First-principles data

AuSbTe in No. 12 by r2SCAN+rVV10 → density 9.56 g/cm³, energy above competing phases 21 meV/atom, cohesive energy 3.13 eV/atom, states at Fermi level 0.30 per eV per atom
SrHfN2 in P4/nmm by r²SCAN → density 7.33 g/cm³, cohesive energy 6.05 eV/atom